Calculations on RuSTe in No. 8 (+1% isotropic strain within the (001) plane) with DFT-PBEsol yield a distance from Te to its farthest first-shell neighbor of 2.866 angstrom and a lattice strain Δd/d_0 of the (001) planes of -1.015 %. With DFT-PBE, we obtain for ordered Cd₀.₅Zn₀.₅Te in No. 25 (+0.5% isotropic strain within the (001) plane) a distance from Te to its farthest first-shell neighbor of 2.851 angstrom and a lattice strain Δd/d_0 of the (001) planes of -0.589 %. Calculations on WMoSTe₃ in No. 26 (+1% isotropic strain within the (001) plane) with rev-vdW-DF2 yield a distance from Te to its farthest first-shell neighbor of 2.749 angstrom and a lattice strain Δd/d_0 of the (001) planes of -0.526 %. With DFT-PBEsol, we obtain for Ge₃Sb₂Se₃Te₃ in No. 12 (+0.8% isotropic strain within the (001) plane) a distance from Te to its farthest first-shell neighbor of 3.029 angstrom and a lattice strain Δd/d_0 of the (001) planes of -0.553 %. Calculations on SnHgSeTe in No. 6 (-1.6% isotropic strain within the (100) plane) with rVV10 yield a distance from Te to its farthest first-shell neighbor of 3.296 angstrom and a lattice strain Δd/d_0 of the (100) planes of 2.031 %. Calculations on TiMoTe₄ in No. 11 (+1.5% isotropic strain within the (001) plane) with PBE+D3(BJ) yield a distance from Te to its farthest first-shell neighbor of 2.837 angstrom and a lattice strain Δd/d_0 of the (001) planes of -1.293 %. With PBE+D3(BJ), we obtain for VPtTe₄ in No. 12 (uniaxial strain ∥ [001]: -2.25%) a distance from Te to its farthest first-shell neighbor of 2.709 angstrom and an average transverse strain of 0.943 %. With rev-vdW-DF2, we obtain for ordered ZrS₁.₅Te₀.₅ in No. 31 (-3% isotropic strain within the (010) plane) a distance from Te to its farthest first-shell neighbor of 2.959 angstrom and a lattice strain Δd/d_0 of the (010) planes of 1.941 %. Calculations on Mo₄S₃Se₃Te₂ in No. 6 (-3% isotropic strain within the (001) plane) with PBE+D3(BJ) yield a distance from Te to its farthest first-shell neighbor of 2.703 angstrom and a lattice strain Δd/d_0 of the (001) planes of 1.320 %. With DFT-PBE, we obtain for marcasite iron ditelluride (uniaxial strain ∥ [010]: -1%) a distance from Te to its farthest first-shell neighbor of 2.567 angstrom and an average transverse strain of 0.157 %. Calculations on ordered W₀.₇₅Mo₀.₂₅Te₂ in No. 6 (uniaxial strain ∥ [100]: -3%) with PBE+D3(BJ) yield a distance from Te to its farthest first-shell neighbor of 2.801 angstrom and an average transverse strain of 1.214 %. Calculations on K₂PbSiTe₄ in No. 12 (-1.5% isotropic strain within the (001) plane) with DFT-PBE yield a distance from Te to its farthest first-shell neighbor of 2.816 angstrom and a lattice strain Δd/d_0 of the (001) planes of 0.985 %.